1. CsRb3P2Br10 (No. 25), under 0.5 GPa pressure: r²SCAN (remark: doubtful) electron effective mass 0.62 m_e
2. H4MnO2Cl2 (No. 12), -1.5% strain applied along the [001] axis: mBJ (remark: not the ground state; doubtful: the differences between the cells may be largely numerical noise or rounding) electron effective mass 2.48 m_e
3. Li3NbO4 (No. 13): SOGGA11 electron effective mass 1.82 m_e
4. CsLiCdSe2 (Cm): r²SCAN electron effective mass 0.25 m_e
5. C10H8N2S2 (No. 14), under 3 GPa pressure: r2SCAN+D3(BJ)-ATM electron effective mass 1.15 m_e
6. CuC2N3 (No. 62), under 4 GPa pressure: r²SCAN (remark: doubtful) electron effective mass 0.67 m_e
7. C17H10N5O8Te4 (P-1): mTASK (remark: doubtful) electron effective mass 3.82 m_e
8. C10H10Ru (No. 62), applied [100]–[001] shear of +4.5%: optB88-vdW electron effective mass 1.38 m_e
9. Ba2La2Cu2Se3S3 (No. 6), +1.5% equibiaxial strain in (001): PBEsol electron effective mass 0.62 m_e
10. HfTi3O8 (No. 8), -1% equibiaxial strain in (001): PBEsol electron effective mass 0.67 m_e
11. C8H4Cl2N2 (No. 15), under 2 GPa pressure: rVV10 electron effective mass 2.89 m_e
12. Cd3BeS2Te2 (No. 6), -0.75% equibiaxial strain in (001): PBEsol electron effective mass 0.12 m_e
13. Mg2C3 (Pnnm), -1% biaxial strain in the (001) plane: r²SCAN electron effective mass 0.46 m_e
14. NaUO3 (No. 221): PBEsol (remark: doubtful: the gap is so narrow that the bands may be inverted) electron effective mass 2.44 m_e
15. MgCd2Te3 (P3m1): PBEsol+D3 electron effective mass 0.10 m_e
16. K2Na2PoSe (P4/nmm): LDA electron effective mass 0.18 m_e
17. Cs2PdH6 (Fm-3m): LDA electron effective mass 1.02 m_e
18. RhTeCl (No. 12): r2SCAN+rVV10 (remark: doubtful) electron effective mass 0.47 m_e
19. CaIrO3-type MgGeO3, -1% equibiaxial strain in (001): TASK electron effective mass 0.37 m_e
20. C8O4Te2 (No. 58): HLE17 electron effective mass 2.04 m_e
21. C17H13F3O5S (P-1), at 2 GPa: HSE06+D3(BJ) (remark: doubtful) electron effective mass 3.60 m_e
22. Mg2V2O7 (P-1), +1% uniaxial strain along [010]: HISS (remark: doubtful) electron effective mass 4.64 m_e
23. Hf3ZrO8 (No. 121): LAK (remark: doubtful) electron effective mass 0.95 m_e
24. WAlO4 (C2/m), +2% biaxial strain in the (100) plane: LDA (remark: doubtful) electron effective mass 2.06 m_e
25. SrZrO3 (Pnma), +1% biaxial strain in the (100) plane: GLLB-SC electron effective mass 0.78 m_e
26. C22H12S4 (No. 2): rVV10 (remark: doubtful: the cell isn't fully relaxed) electron effective mass 2.72 m_e
27. C8H8Br4 (P21/c): r2SCAN+D3(BJ) (remark: doubtful) electron effective mass 2.38 m_e
28. Ga7AlS8 (P3m1): r2SCAN+D3(BJ) electron effective mass 0.67 m_e
29. SnWO5 (No. 5), +2% strain applied along the [010] axis: optPBE-vdW electron effective mass 1.32 m_e
30. C4H16Cl6N2Pt (No. 71): WC (remark: doubtful) electron effective mass 2.73 m_e
31. CHF3 (No. 173), under 3 GPa pressure: r2SCAN+D3(BJ) electron effective mass 2.57 m_e
32. NaSbTe2 (No. 1), P1-type order, 58% pairs of dissimilar atoms: LDA (remark: doubtful) electron effective mass 0.34 m_e